Computed values

Task: estimate the r2SCAN meta-GGA result for the (100) facet of copper(II) tungstate (P1̄) (terminated by O over O, CuW, O, O and O).
Answer: E_surf 0.37 J/m^2

Task: estimate the r2SCAN meta-GGA result for the (001) surface of MgAg3Zn4 (Immm) (ending in half a plane of Zn over AgZn).
Answer: E_surf 1.05 J/m^2

Task: estimate the r2SCAN meta-GGA result for the (010) facet of zirconium indium nitride Zr₃InN (Cmcm) (terminated by half a plane of In over 2 Zr).
Answer: E_surf 1.82 J/m^2

Q: What does r2SCAN meta-GGA give for the (110) facet of CrB-type PrNi (terminated by Pr over Ni)?
A: The E_surf is 1.18 J/m^2.

Task: estimate the r2SCAN meta-GGA result for the (001) surface of Dy2NiSn6 (Cmmm) (ending in half a plane of Dy2Sn2 over NiSn4).
Answer: E_surf 1.11 J/m^2

Q: What does r2SCAN meta-GGA give for the (101̄0) facet of C40 niobium disilicide (terminated by half a plane of Nb over 2 Si)?
A: The E_surf is 2.27 J/m^2.

Task: estimate the r2SCAN+rVV10 result for the (010) surface of Cd2ZnTe3 (Cc) (ending in CdZnTe2 over Te).
Answer: E_surf 0.39 J/m^2

Q: What does r2SCAN meta-GGA give for the (201̄) facet of silver copper fluoride AgCu₃F₆ (C2/m) (terminated by 2 F over F, pattern: 1 of 2 that end so)?
A: The E_surf is 0.32 J/m^2.

Task: estimate the r2SCAN+rVV10 result for the (001) surface of Pd5AlI2 (I4/mmm) (ending in I over 2 Pd).
Answer: E_surf 0.20 J/m^2

Q: What does r2SCAN meta-GGA give for the (010) facet of yttrium magnesium hafnium oxide Y₂MgHfO₆ (P2₁/c) (terminated by half a plane of O over half a plane of O and YO)?
A: The E_surf is 1.67 J/m^2.

Q: What does r2SCAN+rVV10 give for the (101̄1) facet of tin telluride Sn₅Te₆ (R3̄m) (terminated by half a plane of Sn over Te, Te, Sn, Te and Sn)?
A: The E_surf is 0.51 J/m^2.

Task: estimate the r2SCAN meta-GGA result for the (101) facet of SrZnAsF (P4/nmm) (terminated by As over ZnF).
Answer: E_surf 0.69 J/m^2

Q: What does r2SCAN meta-GGA give for the (001) surface of Y2NiRu (P4/mmm) (ending in half a plane of Ni over Y)?
A: The E_surf is 1.48 J/m^2.

Task: estimate the r2SCAN meta-GGA result for the (10-14) surface of LiRuF6 (R-3) (ending in F over F).
Answer: E_surf 0.24 J/m^2

Task: estimate the r2SCAN meta-GGA result for the (110) facet of intermetallic Tm₂Au₂In (P4/mbm) (terminated by half a plane of In over Tm).
Answer: E_surf 1.30 J/m^2

Task: estimate the r2SCAN meta-GGA result for the (101) facet of orthorhombic dicalcium germanide (terminated by CaGe over Ca).
Answer: E_surf 0.88 J/m^2

Task: estimate the r2SCAN+rVV10 result for the (100) surface of AgCoTe4 (C2/m) (ending in Te over Te and AgCo).
Answer: E_surf 0.40 J/m^2

Q: What does r2SCAN meta-GGA give for the (110) facet of silver bismuth fluoride AgBiF₄ (I4₁/amd) (terminated by 2 F over AgBi)?
A: The E_surf is 0.45 J/m^2.

Q: What does r2SCAN meta-GGA give for the (110) facet of barium titanium oxide Ba₃Ti₂O₇ (Fmm2) (terminated by half a plane of O over BaO, half a plane of O and Ti)?
A: The E_surf is 1.04 J/m^2.

Q: What does r2SCAN meta-GGA give for the (11-20) surface of BaGeSi3O9 (P-6c2) (ending in half a plane of Si2O6 over Si)?
A: The E_surf is 1.72 J/m^2.

Q: What does r2SCAN meta-GGA give for the (100) facet of Sr₂PtSbO₆ (C2/m) (terminated by Sr over O) (remark: The ionisation energy lies outside the usual range, so it may be wrong)?
A: The E_surf is 1.38 J/m^2.

Task: estimate the r2SCAN+rVV10 result for the (100) facet of In₂SeS₂ (I4₁md) (terminated by half a plane of S over In).
Answer: E_surf 0.57 J/m^2

Task: estimate the r2SCAN meta-GGA result for the (210) facet of erbium palladium phosphide ErPdP (Pnma) (terminated by P over Er).
Answer: E_surf 1.08 J/m^2

Task: estimate the r2SCAN meta-GGA result for the (010) facet of intermetallic GdNiIn₂ (Cmcm) (terminated by Gd over 2 In).
Answer: E_surf 1.02 J/m^2

Q: What does r2SCAN meta-GGA give for the (001) facet of FeB-type YNi (terminated by YNi over YNi)?
A: The E_surf is 1.28 J/m^2.

Task: estimate the r2SCAN meta-GGA result for the (011) facet of barium strontium iron oxide BaSr₂FeO₅ (Immm) (terminated by half a plane of Ba over O).
Answer: E_surf 0.78 J/m^2

Task: estimate the r2SCAN meta-GGA result for the (10-10) surface of LaNiSb (P63/mmc) (ending in half a plane of La over NiSb).
Answer: E_surf 1.25 J/m^2

Q: What does r2SCAN meta-GGA give for the (0001) facet of intermetallic RhCu₂ (P3̄m1) (terminated by Cu over Rh)?
A: The E_surf is 1.85 J/m^2.

Task: estimate the r2SCAN meta-GGA result for the (010) facet of lanthanum vanadium oxide LaV₃O₉ (P2₁/m) (terminated by O over V).
Answer: E_surf 0.54 J/m^2

Q: What does r2SCAN+rVV10 give for the (201̄) facet of gold tin antimonide Au₃Sn₂Sb₂ (C2/m) (terminated by Sn over AuSb)?
A: The E_surf is 0.69 J/m^2.

Q: What does r2SCAN meta-GGA give for the (112̄0) facet of CdGaPS (R3m) (terminated by CdGaPS over CdGaPS)?
A: The E_surf is 0.60 J/m^2.

Q: What does r2SCAN meta-GGA give for the (101̄1) facet of intermetallic Y₂Co₃Ni (R3̄m) (terminated by half a plane of Co over Y)?
A: The E_surf is 1.72 J/m^2.